Simulation summary

WMoO6, sheet / TPSS (remark: doubtful) / ionization potential: 8.7 eV
Sn2ZrPtS4Se4, sheet / DFT-PBEsol / ionization potential: 5.9 eV
SnO, 2D sheet / DFT-PBEsol / ionization potential: 5.5 eV
GeSe, 2D sheet / DFT-PBEsol / ionization potential: 4.5 eV
SrSbSe2Cl, 2D sheet / DFT-PBEsol / ionization potential: 5.4 eV
PbO, 2D sheet / DFT-PBEsol / ionization potential: 4.8 eV
HfZrO3Te, 2D sheet, uniaxially strained by +2% along a shortest lattice vector / HSE06@PBE (remark: doubtful) / ionization potential: 5.0 eV
ZrSSe, 2D sheet / DFT-PBE (remark: doubtful) / ionization potential: 5.8 eV
BiSbBr6, 2D sheet / HSE06@PBE / ionization potential: 7.2 eV
GeSb2Te4, 2D sheet / HSE06@PBE (remark: doubtful: differences from other cells or methods may come from unequal k-meshes, smearings or other settings) / ionization potential: 5.1 eV
Ga6Te3SeS2, 2D sheet / DFT (LDA) (remark: doubtful) / ionization potential: 5.6 eV
MoS3, sheet, +0.75% uniaxial strain along a shortest lattice vector / DFT-HSE06 (remark: doubtful: the cells may differ in a second way, such as a distortion that only some of them made, so their differences needn't come from the stated change) / ionization potential: 7.1 eV